Calculated properties

When a sheet of InSe (space group R3m) (3 layers) is calculated with optB88-vdW, the cleaving energy is 0.29 J/m².

We ran HSE06@PBE on a neutral vacant Br site (6-fold site) in CsLiBr₂ (space group P4/nmm) (32-atom cell) and found that its calculated maximum gap around the Fermi energy is 3.800 eV, its calculated HOMO-LUMO gap is 0.560 eV, its total spin moment per cell is 1 μ_B and its maximum spin magnetic moment on a single atom is 0.023 μ_B.

We ran PBE on a (11-20) film of VB₂ (about 8 Å thick, with Ta for the outermost V) and found that its mean NN distance is 1.897 Å, its vertical distance between the top and bottom atoms is 6.073 Å and its substituent–host NN distance in the slab is 2.317 Å.

We ran r2SCAN on Sc₃In₂GaN₆ (space group C2/m) and found that its ΔE_f is -1.03 eV atom⁻¹.